Calculated properties

| Compound | Symmetry | System | Theory | Remark | Result |
|---|---|---|---|---|---|
| SrCaSb2O2Se3 | Cm | - | GGA-PBEsol | - | ΔEf -1.55 eV per atom |
| MgMnAu₂ | - | slab model of the (110) surface, around 9 angstroms thick, outermost magnesium swapped out for zinc | HSE06 hybrid DFT | doubtful | density of states within about 0.2 eV of the Fermi energy 0.317 states/eV per atom; spin polarization near the Fermi level -14.79 % |
| pyroxene-type iron metagermanate | - | - | HSE06 hybrid DFT | doubtful | theoretical energy gap 1.47 eV |
| Y₅Bi₄Se | I4/m | neutral missing Y atom (next to 4 Bi and 2 Se), 30-atom supercell, referenced to the pure elements | MACE-MPA-0 (machine-learned potential) | - | formation energy 2.32 eV |
| rocksalt strontium polonide | - | - | HISS+SOC | - | theoretical energy gap 1.64 eV |
| Cs₄Bi₂O₅ | Cm | - | GGA-PBEsol | - | mean high-frequency relative permittivity 3.537; directionally averaged long-wavelength refractive index 1.881 |
| stannite MgCu₂SnSe₄ | - | neutral missing Sn atom, simulation box of 32 atoms | r2SCAN meta-GGA | doubtful: the moment doesn't fit the electron count, so bands are partly filled on this k-mesh | theoretical occupied-unoccupied gap 0.000 eV |
| AcIrCoO₆ | P312 | neutral interstitial F atom, simulation box of 27 atoms | GGA-PBEsol | - | spin polarization near the Fermi level 0.74 %; net spin magnetisation per cell 2.101 μB; maximum spin magnetic moment on a single atom 0.371 μB |
| Y₃PdAg₂(110) surface | P4/mmm | 5.0 Å thick | PET-MAD-S 1.6 (machine-learned potential) | - | γ_surf 1.01 J/m2 |
| CsSnFBr₂(010) surface | P2₁/m | 8.7 Å thick | optB88-vdW | doubtful: the cells may differ in a second way, such as a distortion that only some of them made, so their differences needn't come from the stated change | theoretical smallest direct gap 3.204 eV |
| MgSc₃Ru₂(110) surface | P4/mmm | 9.1 Å thick | HSE06 hybrid DFT | - | E_vac − EF 3.81 eV |
| TaPt₅(100) surface | Cmmm | 9.8 Å thick | GGA-PBEsol | - | γ_surf 2.54 J/m2 |
| CoCu₃(010) surface | C2/m | 3.7 Å thick | GGA-PBEsol | - | total magnetic moment per atom 0.42 Bohr magnetons per atom |
| YHBrI | - | neutral missing Y atom in a sheet, 36-atom supercell, referenced to the pure elements | MACE-MPA-0 (machine-learned potential) | - | formation energy 5.85 eV |
| IrRhZnSn | F4̄3m | - | TM | doubtful: it includes the strain energy of another functional's geometry | ΔEf -0.42 eV per atom |
| Mg2VI6 | P-1 | Cl substituting for I (next to 3 Mg), 1 in 24 | PET-OMat-S (machine-learned potential) | doubtful: it includes the strain energy of another functional's geometry | substitution energy E_sub -1.16 eV |